DFT results

Task: estimate the transition-state theory with Eckart tunneling on r²SCAN-D4//ωB97X-D3(BJ) result for the gas-phase protolysis WOF4 + (CH3)3CNH2 → WO((CH3)3CNH)F3 + HF (remark: the same calculation in ωB97M-V missed its lab check on rates).
Answer: log10 rate constant (cm3 molecule-1 s-1, 100 °C, high-P limit) -18.3, log10 rate constant (cm3 molecule-1 s-1, 200 °C, high-P limit) -17.5, log10 rate constant (cm3 molecule-1 s-1, 300 °C, high-P limit) -16.9 and log10 rate constant (cm3 molecule-1 s-1, 400 °C, high-P limit) -16.4

Task: estimate the r²SCAN+rVV10 on rev-vdW-DF2 geometries result for an ordered monolayer of the amine C12H27N (R-NH2 → RNH2*, R = dodecyl) on bare tetragonal SrTiO3(001), SrO-ended (remark: this kind of calculation missed its lab check).
Answer: molecular surface concentration (3.3 or 4.95, whichever has the lower energy per molecule) 4.95 molecules/nm²

Task: estimate the r2SCAN result for an interstitial sodium atom paired with a magnesium-for-silicon substitution in quartz (SiO<sub>2</sub>) in No. 154 (ground-state configuration in each charge state) (remark: not checked against measurements).
Answer: min eig(P<sub>ij</sub>), elastic dipole tensor, q = -1, E<sub>F</sub> − E<sub>VBM</sub> = 0 (positive for expansion) 3.4 eV, middle principal elastic dipole moment at charge -1, Fermi level at VBM (sign convention: positive expands the crystal) 5.2 eV and highest principal component of the elastic dipole tensor, P<sub>max</sub> (charge state -1, Fermi level at the valence band maximum, positive for expansion of the host) 14.0 eV

Task: estimate the r²SCAN + T-matrix and Boltzmann transport result for a cobalt-for-gallium substitution in hexagonal GaN (charge state +2, free-carrier scattering neglected, defect concentration 1 × 10²⁰ cm⁻³, T = 300 K, RTA) (remark: this method missed its lab check on dopants that give free carriers; the defect's scattering is probably a little low; the change in the bonds probably reaches beyond the atoms calculated).
Answer: frequency at which the cumulative κ<sub>L</sub> reaches 50% of its total 2.3 THz and MFP below which phonons contribute 50% of the lattice thermal conductivity 860 nm

Q: What does optB88-vdW//rev-vdW-DF2 give for O loss from adsorbed HCOOH to give CHOH* and O* on Rh(211) after preadsorption of 1.7 C5H5 per nm² (slab area 1.78 × 10⁻¹⁴ cm² per cell) (remark: the same calculation in rev-vdW-DF2 missed its lab check on clean surfaces' barriers; the barrier may be too high, as the path starts above the reactants' lowest state; the search may have missed a lower arrangement of the layer; the clean surface's cell may differ in width)?
A: The E<sub>TS</sub>(covered) − E<sub>TS</sub>(clean), both relative to the gas phase is 0.25 eV.

Q: What does HSE06 on r²SCAN+rVV10 geometries give for tetragonal P42/nmc ZrO<sub>2</sub> with Y substituting 6.25% of the cation sites and Cl substituting 3.12% of the anion sites (fully relaxed, single Zr<sub>30</sub>Y<sub>2</sub>O<sub>62</sub>Cl<sub>2</sub> SQS) (remark: the same calculation in r2SCAN+rVV10 missed its lab check)?
A: The ΔE relative to the polar Pca2_1 phase is 29.1 meV per formula unit.

Task: estimate the r²SCAN+rVV10 result for the reaction PH3(g) → PH2* + H* (dissociative adsorption) at the two atoms of one dimer (bare Si and bare Si) on clean Si(001)-2×1, with one C atom just under the site (2.36 nm² cell) (remark: the adsorbed state is at another site).
Answer: zero-point correction to E<sub>a</sub> from the adsorbed state -0.09 eV

Task: estimate the DD-PBE0 + transition-state theory with r²SCAN prefactors result for amorphous indium tin oxide (In:Sn = 9:1 in atomic ratio) with interstitial hydrogen (S4 (153-atom structural model)) (remark: a learned potential made the glass; the activation energy is too high, to judge by measurements on In-Ga-Zn oxides).
Answer: log10(D [cm²/s]) (q = +1, T = 100 °C) -15.7, log10(D [cm²/s]) (q = +1, T = 200 °C) -13.0, log10(D [cm²/s]) (q = +1, T = 300 °C) -11.2 and log10(D [cm²/s]) (q = +1, T = 400 °C) -10.0

Q: What does HSE06 give for a titanium-for-zirconium substitution paired with a scandium-for-zirconium substitution in monoclinic ZrO<sub>2</sub> in No. 14 (charge 0, spin 1/2, about C1 symmetry, nucleus: Sc with 7 O at 2.12 to 2.34 Å, part of the defect, 2.19 Å from the atom with the most spin) (remark: transition-metal guests' couplings missed their lab check; a lower, rearranged state exists)?
A: The ⁴⁵Sc isotropic hfc constant is -12.3 MHz and the axial anisotropic part b of the scandium-45 hyperfine tensor (A∥ = a + 2b) is 0.64 MHz.

Q: What does r²SCAN+rVV10 give for a lone O atom on free-standing monolayer h-BN with a hexagonal hole made by removing the six atoms of one ring (position: landing site)?
A: The net spin moment is 0.00 Bohr magnetons.

Q: What does HISS give for a Ga vacancy decorated with 2 H atoms near the Al<sub>2</sub>SiO<sub>5</sub>/GaN(0001) interface (3.5 Å into the GaN from its (0001) gallium-face interface with Al<sub>2</sub>SiO<sub>5</sub> (interface 1)) (remark: one site in one model; the defect moves or rebonds away from this site; includes a wider rearrangement of the stack; not checked against measurements)?
A: The ΔE(passivation) with H<sub>2</sub> molecules as the source or sink of atoms, for ε<sub>F</sub> at midgap in GaN (negative values exothermic) is -4.58 eV.

Task: estimate the PBEsol ΔSCF on r²SCAN+rVV10 geometries result for a C atom (in C2H6Al; bonded to 3 H and Al) of the adsorbed product of the step AlHMe2 → AlMe2* + H* on bare Ir(111) (coverage 0.98 per nm²) (remark: its lab check passed, but had no case like this; the product may have lower forms).
Answer: binding energy of the C 1s photoemission line (zero at the Fermi level, calibrated using one measured line) 283.34 eV